First-principles data

Within HSE, Fr2TeS2 (No. 36) is found to have a calculated VBM–CBM gap of 2.12 eV.

Ba12Ga7O (No. 148) was studied in r²SCAN, where its Ba 5p PDOS per atom integrated over occupied states equals 5.9, its occupied Ba 5p band center relative to the Fermi level equals -14.23 eV, its Ga 4s PDOS per atom integrated over occupied states equals 1.5, its occupied Ga 4s band center relative to the Fermi level equals -5.49 eV, its Ga 4p PDOS per atom integrated over occupied states equals 2.9 and its occupied Ga 4p band center relative to the Fermi level equals -0.87 eV.

Pa2NHTe2 (No. 72) was studied in r²SCAN, where its ΔH_f equals -1.27 eV atom⁻¹.

Within r²SCAN, NbPt4Be3 (No. 123) is found to have an ε_2^inter(0.5 eV) of 26, an ε_2^inter(0.75 eV) of 24, an ε_2^inter(1 eV) of 27, an ε_2^inter(1.25 eV) of 31, an ε_2^inter(1.5 eV) of 31 and an ε_2^inter(2 eV) of 23.

YScH2Cl4 (No. 187) was studied in r²SCAN+rVV10 shifted to the HSE06 gap, where its static index of refraction (electronic only) equals 2.03, its high-frequency dielectric constant equals 4.11, its refractive index at a wavelength of 589 nm equals 2.09, its Δn (long-wavelength limit) equals 0.150, its Δn at 589 nm equals 0.181 and its V_d equals 23.

Within r²SCAN+rVV10, Y5Sb3 (No. 62) is found to have an average volume of yttrium atoms by Bader partitioning of 19.3 Å^3 and an average volume of antimony atoms by Bader partitioning of 41.7 Å^3.

CoPdRh2O6 (Cmmm) was studied in r²SCAN+U, where its Pd–O nearest-neighbor distance equals 1.94 angstrom, its Rh–O nearest-neighbor distance equals 1.97 angstrom and its Co–O nearest-neighbor distance equals 2.14 angstrom.

C17H15N3 (No. 2) was studied in r²SCAN+rVV10 shifted to the HSE06 gap, where its direct absorption edge (α = 1 μm⁻¹) equals 3.00 eV, its calculated excess of the optical onset over the energy gap equals 0.11 eV, its direct absorption edge (α = 10 μm⁻¹) equals 3.11 eV, its direct absorption coefficient at 589 nm equals 0.00 per μm and its maximum theoretical PV efficiency for a 0.5-micrometer-thick absorber (direct absorption only) equals 3.9 %.

Within r²SCAN+rVV10, In2S (P31m) is found to have an In 5s PDOS per atom integrated over occupied states of 1.4, an occupied In 5s band center relative to the Fermi level of -4.44 eV, an In 5p PDOS per atom integrated over occupied states of 1.4, a S 3p PDOS per atom integrated over occupied states of 4.6 and an occupied S 3p band center relative to the Fermi level of -3.92 eV.

Ta6FeRu5 (Immm) was studied in r²SCAN, where its largest on-site spin moment (sphere-integrated) equals 2.13 μB.

Within r²SCAN, the 189Os Mössbauer spectrum of Na3OsN2 (P21/c) is found to have an Os isomer shift relative to a ¹⁸⁹Ir source of -2.43 mm/s.

octalithium stannate (No. 148) was studied in r²SCAN shifted to the HSE06 gap, where its ordinary-ray index of refraction at a wavelength of 589 nm equals 1.72 and its refractive index at 589 nm for light polarized along c equals 1.75.

Within r²SCAN, BaMg2IrGe (P4/mmm) is found to have a Ge 4p PDOS per atom integrated over occupied states of 3.5 and an occupied Ge 4p band center relative to the Fermi level of -3.20 eV.

C20H14O10Zn (No. 2) was studied in r²SCAN+rVV10, where its Zn 3d PDOS per atom integrated over occupied states equals 10, its occupied Zn 3d band center relative to the valence band maximum equals -3.75 eV, its H 1s PDOS per atom integrated over occupied states equals 0.6, its occupied H 1s band center relative to the valence band maximum equals -5.83 eV, its C 2p PDOS per atom integrated over occupied states equals 2.6 and its occupied C 2p band center relative to the valence band maximum equals -4.96 eV.

Within r²SCAN, Sc3Ru2PdGa3 (No. 189) is found to have a dip position in the reflection spectrum of 390 nm and a R_min at the reflectivity dip of 47 %.

Within r²SCAN, FrTcO4 (I41/amd) is found to have an average partial charge on francium by Bader partitioning of 0.95 e, an average partial charge on technetium by Bader partitioning of 2.58 e and an average partial charge on oxygen by Bader partitioning of -0.88 e.